Simulation summary

When the gas-phase dissociative ionization e⁻ + InMe2(iPr) → InMe(iPr)⁺ + CH3 + 2 e⁻ is calculated with PBE0-D3(BJ)//ωB97X-D3(BJ) (remark: not checked against measurements), the thermodynamic threshold energy at 0 K is 8.22 eV.
We ran LAK + Landauer transport on the Σ21 (4-21)[11-2] symmetric tilt grain boundary in bcc W (remark: the same calculation in r2SCAN missed its lab check) and found that its specific resistance is 1.64 fΩ m², its average probability of electron reflection is 54.9 % and its G/A (Landauer) is 0.3341 ×10¹⁵ S/m².
We ran PBE0-D3(BJ)//ωB97X-D3(BJ) on gaseous CrO2Me2 (name: dimethyldioxochromium) (remark: not checked against measurements; the double hybrid and the other functionals disagree) and found that its VIE is 10.92 eV, its adiabatic ionisation potential (AIP) for forming the rearranged cation is 8.03 eV and its vertical photodetachment energy of the anion is 3.05 eV.
When an O atom (in HOZn; bonded to H and Zn, and to Zn of the surface; accepting an H bond from O) of the adsorbed product of the step O-ZnEt* + H2O → O-Zn(OH)* + C2H6 (earlier: ZnEt2 binds at O-H and loses Et as C2H6) on hydroxylated wurtzite ZnO(0001), with 5.6 bridging OH per nm² (coverage 0.92 per nm²) is calculated with HSE06 ΔSCF on r2SCAN+rVV10 geometries (remark: not checked against measurements; the slab has an unscreened polarization field; the product may have lower forms), the oxygen 1s core-electron binding energy shift (ΔCEBE) from O bonded to 2 H in gaseous H2O is -5.39 eV.
When the first transition state for cleavage of the Si-N bond in the silicon nitride cluster model Si(NH2)(OH)2-NHSiH3 by aqueous OH⁻ (3 further explicit waters, etchant at 1 mol/L, associative path; at this point: Si-O forms) is calculated with B3LYP-D4/C-PCM, the Si(central)–N(leaving) bond length is 1.721 Å, the abs(ν_imag) is 121 cm⁻¹, the Si···O distance for the bond being formed is 2.579 Å and the angle of the bond being formed to the leaving-group bond is 78 °.
When the gas-phase silylation TaF5 + SiH4 → Ta(SiH3)F4 + HF is calculated with ωB97X-D3(BJ), the internuclear separation of the reacting Ta–F bond in the first reactant is 1.85 Å, the BO_Mayer(Ta–F) of the reacting bond in reactant 1 is 1.07, the Hirshfeld partial charge on the Ta atom of the first reactant is 1.04 e, the second reactant's reacting H–Si bond length is 1.48 Å and the Mayer bond order (MBO) of the reactive H–Si bond in the second reactant is 0.96.
We ran HSE06 on Lu,Nb-codoped polar orthorhombic ZrO2 (Pca2₁) with 12.5% Lu and 12.5% Nb on the cation sites (stress-free, one quasi-random Zr24Lu4Nb4O64 cell) (remark: not checked against measurements) and found that its calculated E_gap (counting any defect levels) is 4.7 eV.
When the reaction Ta((CH3)3CN)(N(CH3)2)3(g) + 3 AlH3(N(CH3)3)(g) → Al3Ta(s) + (CH3)3CNH2(g) + 3 N(CH3)3(g) + 3 CH3NCH2(g) + 5 H2(g) is calculated with ωB97M(2) with measured sublimation enthalpies and rev-vdW-DF2's formation energy of the solid (remark: the same calculation in ωB97M-V missed its lab check), the reaction enthalpy ΔH at T = 298 K is 3.47 eV.
When thermal ALD of Al3Sc on Al/Sc-terminated Al3Sc(111) from Sc(N(CH3)2)3, then Al(N(CH3)2)3, then H2 (doses: 10 Pa for 2 s then 100 Pa for 10 s then 100 Pa for 10 s, with 5 s purges) is calculated with a mean-field microkinetic model on optB88-vdW//rev-vdW-DF2 (worse than guessing on published processes) (remark: this model missed its lab check; growth from the precursor alone may be false; the model has no sink for the precursor's carbon, so any that stays limits growth; saturation is unsure, as dense layers rebuild the surface; no growth of Al3Sc, with solid C favoured; that may be false, as this functional puts deposition too far uphill; not yet steady), the net growth per cycle (GPC) of Al at 200 °C is 0.00 atoms/nm², the net growth per cycle (GPC) of Sc at 200 °C is 0.00 atoms/nm², the net growth per cycle (GPC) of Al at 300 °C is 0.00 atoms/nm² and the net growth per cycle (GPC) of Sc at 300 °C is 0.00 atoms/nm².
When the cyclo[C(CH2CH3)(SiH3)CHCHCHCH](ad) → C2H5C5H4(ad) + SiH3(ad) reaction on the Ni termination of δ-Ni2Si(100) (unit cell with b < a < c) is calculated with rev-vdW-DF2 (remark: this method missed its lab check; it probably has a faster way to split), the activation barrier relative to the adsorbed reactant is 1.23 eV and the transition-state energy referenced to the vapor-phase reactant is -1.85 eV.
We ran HSE06 on r2SCAN+rVV10 geometries on tetragonal (P42/nmc) HfO2 with Ce on 18.8% of the cation sites (stress-free, one quasi-random Hf26Ce6O64 cell) (remark: not checked against measurements; the tetragonal cell is distorted, and is tetragonal only on average) and found that its highest occupied level relative to that of the polar Pca2_1 phase, aligned at the anions is -0.06 eV and its CBM position referenced to the CBM of the polar Pca21 phase, using anion alignment is -0.10 eV.
When the N_Ge–O_i pair in Ge (in its lowest form at each charge) is calculated with DD-r2SCAN, the lowest of the three principal elastic dipole components, charge +1, Fermi level pinned to the VBM (positive = lattice dilation) is -9.4 eV, the middle eigenvalue of the elastic dipole tensor, charge state +1, E_F at the valence band maximum (positive for lattice expansion) is -8.1 eV and the largest principal value of the elastic dipole tensor in charge state +1 with the Fermi level at the VBM (positive for lattice expansion) is 1.3 eV.
We ran r2SCAN-D4/SMD//B3LYP-D4 on Si–O bond cleavage in SiF3-OSi(OH)2F (a cluster model of SiO2) by HF2⁻ in aqueous solution (3 further explicit waters, etchant at 1 mol/L, associative path) (remark: this method missed its lab check; in ωB97M-V/SMD it lies below a neighboring minimum, so is no barrier from that side) and found that its G(TS3, H transfer) − G(isolated reactants) at 25 °C is -59.9 kJ mol⁻¹.
We ran harmonic transition-state theory on r2SCAN+rVV10//rev-vdW-DF2 on the decomposition of surface-bound MoHI3 to surface-bound MoI3 and hydrogen adatom on Mo(110) (remark: the same calculation in rev-vdW-DF2 missed its lab check on barriers) and found that its log10(k_f/s⁻¹) at 200 °C is 10.3, its log10(k_f/s⁻¹) at 300 °C is 10.8 and its log10(k_f/s⁻¹) at 400 °C is 11.2.
When the reaction Ru(cod)(CO)3(g) + 19 O3(g) → Ru(s) + 11 CO2(g) + 6 H2(g) + 19 O2(g) (cod: 1,5-cyclooctadiene) is calculated with CCSD(T) with measured sublimation enthalpies, the reaction enthalpy ΔH at T = 298 K is -69.15 eV.
We ran binary-encounter-Bethe (BEB) theory on Hartree-Fock orbitals with an ωB97M-V threshold on gaseous Ir(EtCp) (name: (ethylcyclopentadienyl)iridium) (remark: not checked against measurements; Hartree-Fock's electronic state may differ from DFT's) and found that its total ionization cross section at an incident electron energy of 50 eV is 21.8 Å², its total ionization cross section at an incident electron energy of 70 eV is 22.8 Å², its total ionization cross section at an incident electron energy of 100 eV is 22.1 Å², its total ionization cross section at an incident electron energy of 200 eV is 17.5 Å², its total ionization cross section at an incident electron energy of 500 eV is 10.3 Å² and its total ionization cross section at an incident electron energy of 1000 eV is 6.22 Å².